First-principles data

Mo<sub>2</sub>Si<sub>5</sub>C<sub>7</sub> in No. 160, P incorporated on the Si sublattice (site 4 of 5), 5% P substitution by r²SCAN → average DOS within approximately ±0.4 eV of the Fermi level 0.240 states/eV per atom
Nb<sub>6</sub>WMo<sub>5</sub> in No. 71 by PET-MAD-S 1.6 (machine-learned potential) → formation energy -0.1 eV/atom
(010) Cs<sub>2</sub>Li<sub>3</sub>Br<sub>5</sub> surface in No. 12, 8.7 Å thick by HSE → electron affinity 1.5 eV
BeZn<sub>3</sub>Se<sub>4</sub> in No. 215 by r²SCAN → incompressibility 69 GPa
(010) Ta<sub>3</sub>MoAs<sub>3</sub>P surface in No. 8, 8.4 Å thick by r²SCAN → work function 4.8 eV
Sc<sub>2</sub>VIr<sub>5</sub>B<sub>2</sub> in No. 127, C incorporated on the B sublattice, 1/8 substitution by PBEsol+DMFT → maximum long-time d-shell magnetic moment in the paramagnetic phase 0.816 Bohr magnetons, maximum equal-time d-shell moment 1.943 Bohr magnetons
CdZnGe<sub>2</sub>As<sub>4</sub> in No. 82 by PET-OMat-S (machine-learned potential) → incompressibility 54 GPa
(11-20) SrLaPd<sub>2</sub>As<sub>2</sub> surface in No. 164, 6.5 Å thick by GGA-PBEsol → calculated bandgap 0.0 eV
Ta<sub>3</sub>Nb<sub>3</sub>In<sub>2</sub> in No. 107 by vdW-DF-cx → average DOS within approximately ±0.4 eV of the Fermi level 0.649 states/eV per atom
(110) Au<sub>4</sub>Si surface in No. 121, 4.0 Å thick by r²SCAN → surface energy per unit area 0.9 J/m²
In<sub>3</sub>Sn<sub>3</sub>Se<sub>8</sub> in No. 166, neutral In-site vacancy (6-fold site), calculated in a cell of 28 atoms by r²SCAN → mean radial displacement of the defect's first coordination shell (positive outward) -0.041 Å, displacement d<sub>max</sub> of the most displaced host atom 0.470 Å
ScInSb6Se8Te4, sheet by HSE → calculated bandgap 1.0 eV